Crystal  Symmetry  Case  Theory  Result
P2Se3  P-3m1, #164  constrained to the As2Se3 lattice  PBEsol+D3(BJ)  C44 6.65 GPa; ν (Hill average) 0.226
Mg2Sn2S3Se  R-3m, #166  -  PET-OMAD-S (machine-learned potential)  C44 48.12 GPa; ν (Hill average) 0.269; polycrystalline longitudinal sound velocity 4.877 km/s; speed of sound (shear waves, polycrystal) 2.742 km/s; θ_D from the mean sound velocity 328.7 K